Simulation summary

formula & symmetry & system & functional & remark & result \\
\hline
alpha-Al2O3 & - & Y_Al–Zn_Al center, charge +1, spin 1, about C1 symmetry, nucleus: O with 4 Al at 1.88 to 2.04 Å, 2.45 Å from the atom with the most spin & r²SCAN on HSE06 geometries & in a test radical the isotropic part was over 25% off the all-electron value & isotropic hyperfine interaction with the oxygen-17 nucleus -13.6 MHz; ¹⁷O anisotropic hfi parameter (A∥ − a)/2 -13.6 MHz \\
beta-Ga2O3 & C2/m & N_O–Zn_Ga center, charge +2, spin 1, on the Ga site with 4 O at a mean 1.84 Å and the O site with 3 Ga at a mean 1.91 Å, about C1 symmetry, nucleus: O with 1 N at 1.27 Å and 1 Ga at 2.05 Å, 1.27 Å from the atom with the most spin & r²SCAN on HSE06 geometries & the ground state is unsure; in a test radical the isotropic part was over 25% off the all-electron value & isotropic hyperfine interaction with the oxygen-17 nucleus -32.6 MHz; ¹⁷O anisotropic hfi parameter (A∥ − a)/2 19.0 MHz \\
HfZrO4 & Pc & La_Hf–H_i center, polar orthorhombic phase, Hf and Zr in alternate (001) planes, charge -1, spin 1/2, about C1 symmetry, nucleus: O with 1 Hf at 2.10 Å, 2 Zr at 2.12 to 2.20 Å and 1 La at 2.50 Å, 2.2 Å from the atom with the most spin & hybrid DFT (HSE06) & this charge is never the stable one & isotropic hyperfine interaction with the oxygen-17 nucleus -7.06 MHz; ¹⁷O anisotropic hfi parameter (A∥ − a)/2 -5.45 MHz; eQV_zz/h at the ¹⁷O nucleus 1.98 MHz; quadrupolar asymmetry parameter η_Q 0.55; site spin magnetisation (Voronoi-cell integration) 0.055 electrons; local s-channel spin population (PAW-sphere projection) 0.001 electrons \\
cubic Y2O3 & - & Zr_Y–V_O center, charge 0, spin 1/2, on the Y site with 6 O at a mean 2.28 Å, about C1 symmetry, nucleus: O with 4 Y at 2.23 to 2.30 Å, 4.28 Å from the atom with the most spin & DD-PBE0 on HSE06 geometries & - & isotropic hyperfine interaction with the oxygen-17 nucleus -8.18 MHz; ¹⁷O anisotropic hfi parameter (A∥ − a)/2 -2.64 MHz; eQV_zz/h at the ¹⁷O nucleus -0.82 MHz; site spin magnetisation (Voronoi-cell integration) 0.044 electrons \\
monoclinic HfO2 & P21/c & Sn on Hf's site next to Ta on Hf's site, charge 0, spin 1/2, about C1 symmetry, nucleus: O with 1 Ta at 2.10 Å, 2 Hf at 2.14 to 2.23 Å and 1 Sn at 2.41 Å, 2.41 Å from the atom with the most spin & hybrid DFT (HSE06) & this charge is never the stable one & isotropic hyperfine interaction with the oxygen-17 nucleus -47.0 MHz; ¹⁷O anisotropic hfi parameter (A∥ − a)/2 -4.14 MHz; site spin magnetisation (Voronoi-cell integration) 0.051 electrons; local s-channel spin population (PAW-sphere projection) 0.005 electrons; net p-electron spin within the atom's projector augmented-wave sphere 0.017 electrons \\
baddeleyite (ZrO2) & - & Pd_Zr, charge -1, spin 1/2, about C1 symmetry, nucleus: O with 3 Zr at 2.15 to 2.36 Å and 1 Pd at 2.19 Å, 2.19 Å from the atom with the most spin & DD-PBE0 on HSE06 geometries & - & isotropic hyperfine interaction with the oxygen-17 nucleus -12.3 MHz; ¹⁷O anisotropic hfi parameter (A∥ − a)/2 -2.79 MHz; eQV_zz/h at the ¹⁷O nucleus -3.40 MHz; site spin magnetisation (Voronoi-cell integration) 0.013 electrons \\
alpha-quartz GeO2 & P3121 & S_O, charge +1, spin 1/2, about C1 symmetry, nucleus: O with 2 Ge at 1.73 to 1.75 Å, 3.02 Å from the atom with the most spin & r²SCAN on HSE06 geometries & a lower, rearranged state exists; in a test radical the isotropic part was over 25% off the all-electron value & isotropic hyperfine interaction with the oxygen-17 nucleus -6.21 MHz; ¹⁷O anisotropic hfi parameter (A∥ − a)/2 -6.99 MHz \\
quartz (SiO2) & P3221 & S_O–V_Si center, charge -1, spin 1/2, about C1 symmetry, nucleus: O with 2 Si at 1.61 to 1.80 Å, part of the defect, 2.74 Å from the atom with the most spin & hybrid DFT (HSE06) & this charge is never the stable one & isotropic hyperfine interaction with the oxygen-17 nucleus 1.97 MHz; ¹⁷O anisotropic hfi parameter (A∥ − a)/2 -0.69 MHz; eQV_zz/h at the ¹⁷O nucleus -6.67 MHz; quadrupolar asymmetry parameter η_Q 0.20; site spin magnetisation (Voronoi-cell integration) 0.002 electrons; net p-electron spin within the atom's projector augmented-wave sphere 0.001 electrons \\
bixbyite In2O3 & Ia-3 & Al_In–N_O center, charge 0, spin 1/2, on the In site with 6 O at a mean 2.18 Å, about C1 symmetry, nucleus: O with 1 Al at 2.01 Å and 3 In at 2.21 to 2.26 Å, 2.68 Å from the atom with the most spin & DD-PBE0 on HSE06 geometries & - & isotropic hyperfine interaction with the oxygen-17 nucleus -20.6 MHz; ¹⁷O anisotropic hfi parameter (A∥ − a)/2 -11.3 MHz; eQV_zz/h at the ¹⁷O nucleus 2.18 MHz; site spin magnetisation (Voronoi-cell integration) 0.065 electrons \\
wurtzite ZnO & P63mc & Cu_Zn–Ga_Zn center, charge +1, spin 1/2, about C1 symmetry, nucleus: O with 1 Cu at 1.92 Å and 3 Zn at 1.95 to 2.00 Å, 1.92 Å from the atom with the most spin & hybrid DFT (HSE06) & - & isotropic hyperfine interaction with the oxygen-17 nucleus -13.7 MHz; ¹⁷O anisotropic hfi parameter (A∥ − a)/2 -9.59 MHz; eQV_zz/h at the ¹⁷O nucleus -0.79 MHz; quadrupolar asymmetry parameter η_Q 0.67; site spin magnetisation (Voronoi-cell integration) 0.051 electrons; local s-channel spin population (PAW-sphere projection) 0.002 electrons \\
InGaZnO4 & P2/m & W_In, Ga and Zn ordered in rows, charge +1, spin 1, on the In site with 6 O at a mean 2.19 Å, about C2h symmetry, nucleus: O with 1 Ga at 1.96 Å and 3 In at 2.19 to 2.23 Å, 3.94 Å from the atom with the most spin, mean of 4 alike & DD-PBE0 on HSE06 geometries & sensitive to the k-mesh & isotropic hyperfine interaction with the oxygen-17 nucleus -2.62 MHz; ¹⁷O anisotropic hfi parameter (A∥ − a)/2 -0.49 MHz; eQV_zz/h at the ¹⁷O nucleus -1.38 MHz; site spin magnetisation (Voronoi-cell integration) 0.004 electrons \\
rutile TiO2 & P42/mnm & Ga on Ti's site next to a vacancy of O, charge +2, spin 1/2, about C1 symmetry, nucleus: O with 3 Ti at 1.90 to 2.01 Å, 2.77 Å from the atom with the most spin, mean of 2 alike & r²SCAN on HSE06 geometries & in a test radical the isotropic part was over 25% off the all-electron value & isotropic hyperfine interaction with the oxygen-17 nucleus -6.50 MHz; ¹⁷O anisotropic hfi parameter (A∥ − a)/2 -4.98 MHz \\
rutile SnO2 & P42/mnm & Co on Sn's site, charge +1, spin 1, about C2v symmetry, nucleus: O with 1 Co at 1.81 Å and 2 Sn at 2.13 Å, 1.81 Å from the atom with the most spin & DD-PBE0 on HSE06 geometries & the ground state is unsure & isotropic hyperfine interaction with the oxygen-17 nucleus -0.13 MHz; ¹⁷O anisotropic hfi parameter (A∥ − a)/2 -10.0 MHz; eQV_zz/h at the ¹⁷O nucleus -7.35 MHz; site spin magnetisation (Voronoi-cell integration) 0.030 electrons \\
tetragonal SrTiO3 & - & Ir_Ti, charge +1, spin 1, about C1 symmetry, nucleus: O with 1 Ir at 1.89 Å, 1 Ti at 2.11 Å and 3 Sr at 2.68 to 2.79 Å, 1.89 Å from the atom with the most spin & hybrid DFT (HSE06) & some of the distortion may be the host's own & isotropic hyperfine interaction with the oxygen-17 nucleus -9.63 MHz; ¹⁷O anisotropic hfi parameter (A∥ − a)/2 10.8 MHz; eQV_zz/h at the ¹⁷O nucleus -4.09 MHz; quadrupolar asymmetry parameter η_Q 0.02; site spin magnetisation (Voronoi-cell integration) 0.257 electrons; local s-channel spin population (PAW-sphere projection) 0.004 electrons \\